Calculated properties

DFT-PBEsol run on V3TiC2As2 (P3m1), (10-12) facet finished: surface formation energy = 2.13 J/m^2
the study of a defect (r2SCAN, against HSE06's band edges) run on MoBi14O24 (P1), interstitial nitrogen atom finished: defect formation energy at mid-gap under the most favorable growth conditions = 4.02 eV, energy to form the interstitial from its elemental reservoir at a mid-gap Fermi level = 2.99 eV
the study of a defect (r2SCAN, against HSE06's band edges) run on ZnIn2SnP4 (I-42m), Fe on Sn's site finished: defect formation energy at mid-gap under the most favorable growth conditions = 1.61 eV
DFT-r2SCAN run on WTi3C4 (I4/mmm) finished: net magnetic moment μ = 0.00 Bohr magnetons per atom